Computed values

(101) surface of α-cristobalite SiO₂ with a single-silanol density of 4.9 nm⁻², O atom (in C6H20HfN3O3Zr; bonded to H, Zr and Hf) of the adsorbed product of the step Zr-O-H* + Hf(NMe2)4 → Zr-O-Hf(NMe2)3* + HNMe2 (earlier: ZrCl4 binds at O-H and loses Cl as HCl, then H2O replaces the grafted group's Cl with OH, releasing HCl (three times)), coverage = 0.61/nm2; r2SCAN ΔSCF on r2SCAN+rVV10 geometries (remark: its lab check passed, but had no case like this; the product may have lower forms); O 1s XPS binding energy referred to the vacuum level of the surface before adsorption and calibrated to a single measured peak: 537.68 eV; O 1s core-level shift with respect to the substrate line: -0.29 eV; O 1s XPS shift due to initial-state effects, measured from the substrate's own peak: 0.00 eV; final-state relaxation term in BE(O 1s) − BE(substrate O 1s): -0.29 eV
nitrogen vacancy near the Si₃N₄/Si(111) interface, 4.2 Å from interface 2 on the amorphous Si₃N₄ side, bonded to 3 Si atoms, EF at the valence-band top of Si, relative to molecular N₂; HISS (remark: one site in one model; includes a wider rearrangement of the stack; not checked against measurements); ΔEf, charge state +1: 1.98 eV
the reaction HCOOH* → HCO* + OH* on Ru(10-15); RPBE//rev-vdW-DF2 (remark: not checked against measurements); ΔE of reaction with adsorbates at infinite separation: -0.74 eV
amorphous Si₃N₄ film surface (4.3 NH₂/nm² and 4.3 NH/nm²) against amorphous SiO₂ film surface (4.1 OH/nm²), initial uptake of (ethylcyclopentadienyl)(pyrrolyl)ruthenium with no inhibitor, precursor pressure at the surface 10 Pa; transition-state theory on HSE06-D3(BJ)//r2SCAN+rVV10 (no better than guessing on published processes) (remark: r2SCAN+rVV10 missed its lab check on sticking probabilities; first steps on ideal surfaces, not a film's selectivity; one patch of a glass that a learned potential made; the slab has a lower form; this approach missed its lab check on selectivity; uptake on SiO2 is rough); log10 of the uptake rate ratio of Si₃N₄ to SiO₂ at 350 °C: -7.4
gallium mononitride (GaN), Sb dopant on a Ga site, most stable geometry for each charge state; HSEsol (remark: not checked against measurements); Ω_rel at q = 0: 11.0 Å3; dE_f/dε for biaxial strain in the (001) plane, tension positive, q = 0: -128 meV/%; formation energy change per unit tensile strain under [100] uniaxial stress, defect charge 0: -43 meV/%
F_i point defect near the interface of a-HfO₂ on a-InGa₃Zn₂O₈, 0.1 Å into the amorphous HfO2 from interface 1, bonded to 1 Hf + 1 Zn at charge +1, bonded to 2 Hf + 1 Zn at charge -1, Fermi level at the VBM of amorphous InGa3Zn2O8, against F2 molecules; HSE06 (remark: one site in one model; not checked against measurements); ΔEf, charge state +1: -2.03 eV; ΔEf, charge state 0: -0.78 eV; ΔEf, charge state -1: 0.49 eV
clean W(110), reaction HfCl4 → HfCl3* + Cl* at a full inhibitor layer of HCOOH (bound by HCOOH → CHO2* + ½ H2; 7.4 per nm²), less one molecule per cell,, surface cell area 1.48 nm², p = 10 Pa; transition-state theory on optB88-vdW//r2SCAN+rVV10 (remark: not checked against measurements; the product can fall back, so it assumes a further step that takes 1 s; with estimated vibrations); base-10 logarithm of the per-site net rate in s⁻¹ at 150 °C, assuming no competing reactions: -11.6; base-10 logarithm of the per-site net rate in s⁻¹ at 250 °C, assuming no competing reactions: -9.3; base-10 logarithm of the per-site net rate in s⁻¹ at 350 °C, assuming no competing reactions: -8.4
Ge–H bond oxidation in GeH(GeH₃)F-H (germanium cluster model) by aqueous H₂O₂, stepwise oxidation mechanism, 3 additional explicit waters, etchant concentration 1 mol/L; LC-ωPBE-D3(BJ)/SMD//B3LYP-D4 (remark: this method missed its lab check; in ωB97M-V/SMD it lies below a neighboring minimum, so is no barrier from that side); ΔG‡(TS1) relative to separated reactants (Ge–O formation + 2 H transfers, 25 °C): 63.5 kJ/mol
monoclinic polymorph of ZrO₂ (space group P21/c), in-plane lattice fixed to the polar phase's (111) plane at +2% biaxial strain, most stable orientation of this phase; PBEsol (remark: not checked against measurements); average low-frequency dielectric constant at constant strain: 22.2; zero-frequency out-of-plane permittivity, strain-clamped, with long axis roughly 55° and twofold axis roughly 55° from the film normal and the normal in the obtuse monoclinic angle: 22.8; ε∞ (mean): 5.49; smallest principal value of εr^S (static): 18.4; intermediate principal value of the clamped static dielectric tensor: 23.5; largest principal static relative permittivity ε^S: 24.6
amorphous InGaZnO₄ with a low mass density of 5.53 g cm⁻³, Ga atom (bonded to 4 O at 1.77 to 1.93 Å), pristine, quenched model 4; LAK on r2SCAN geometries (remark: such values missed their lab check; a learned potential made the glass); NQCC C_Q for Ga-71: -26.0 MHz
polar o-Hf₀.₅Zr₀.₅O₂ with 6.25% of the cations replaced by La and 1.56% of the O sites left vacant as compensation, (001) film with εxx = εyy = -3% in the film plane, one Hf₁₅Zr₁₅La₂O₆₃ SQS supercell, homogeneous reversal, former spacer layers carrying the polarization afterwards and former polar layers acting as spacers; r2SCAN (remark: not checked against measurements); ferroelectric switching barrier: 69.0 meV per formula unit; energy difference between the reversed and initial states at fixed dopant positions: 46.5 meV per formula unit; c-axis spontaneous polarization, half the polarization change on switching: 57.4 μC/cm2
hafnium zirconate (HfZrO₄) (Pc), O-O pair (Oᵢ–Oᵢ), polar orthorhombic phase, Hf and Zr in alternate (001) planes, charge -1, spin 1/2, about C1 symmetry, nucleus: O with 1 O at 2.01 Å, 2 Zr at 2.06 to 2.10 Å and 1 Hf at 2.31 Å, part of the defect, 2.01 Å from the atom with the most spin; r2SCAN on HSE06 geometries (remark: this charge is never the stable one); nuclear quadrupole coupling constant of ¹⁷O: -5.77 MHz; atomic spin population (Voronoi partitioning): 0.367 electrons
cluster of 2 Cu atoms on adsorbate-free Si(100) in the p(2×2) buckled-dimer reconstruction, putative global minimum, unreacted with the surface; r2SCAN+rVV10 (remark: this method missed its lab check; may include a change of the surface itself); binding energy per atom relative to isolated adatoms (positive = bound): 0.10 eV; reaction energy for cluster(N) → cluster(N−1) + isolated adatom, all adsorbed: 0.19 eV; ΔE per atom relative to bulk metal: 0.60 eV; average binding energy per atom of the supported cluster, free-atom reference (positive = bound): 3.53 eV
indium monophosphide (InP), C-H pair (C_P–Hᵢ), q = 0, C3v; RPBE at r2SCAN's lattice; H-C bond distance at the defect in the 64-site cell with one k-point: 1.113 Å
N occupying a single Al vacancy 2.7 Å below the γ-TiAl(110) surface with Al termination, 4-atom reference cell for Miller indices, N off its nominal site in the optimized geometry; BEEF-vdW on rescaled rev-vdW-DF2 geometries (remark: the same calculation in rev-vdW-DF2 missed its lab check on pure metals; metastable, as a structure with a displaced host atom lies lower); E_subst for N replacing Al, with μ(N) = E(NH₃, gas) − (3/2)E(H₂, gas) and μ(Al) = E(solid Al) per atom: 0.95 eV; segregation energy ΔE_seg referenced to a like site 5.5 Å beneath the surface (negative values favour this site): -0.14 eV
amorphous In-Ga-Zn oxide (In:Ga:Zn = 1:3:2), In atom (bonded to 4 O at 2.01 to 2.12 Å), defect-free, quenched sample 1; LAK on r2SCAN geometries (remark: such values missed their lab check, which had only other elements; a learned potential made the glass); ¹¹⁵In nuclear quadrupole coupling constant (C_Q): -274 MHz